Calculated properties

DFT-r2SCAN gives ZrYP (Pnma) a largest atomic moment of 0.37 μB, a magnetisation of 0.00 T, a size of the spin polarisation at Fermi level of 0.0 % and a lead of parallel spins over the best other order of -10.4 meV per magnetic atom.
r²SCAN+rVV10 predicts that perovskite MoNaO₃ (remark: the magnetic order is undecided) has a largest atomic moment of 0.09 μB, a magnetisation of 0.03 T, a size of the spin polarisation at Fermi level of 4 % and a lead of parallel spins over the best other order of 1 meV per magnetic atom.
DFT-r2SCAN gives rutile-type ReO₂ a largest atomic moment of 0.52 μB, a magnetisation of 0.00 T, a size of the spin polarisation at Fermi level of 0.0 % and a lead of parallel spins over the best other order of -25 meV per magnetic atom.
r²SCAN+U gives ULi₃O₄ (Pm3̄m) a largest atomic moment of 0.92 μB, a magnetisation of 0.00 T and a lead of parallel spins over the best other order of -13 meV per magnetic atom.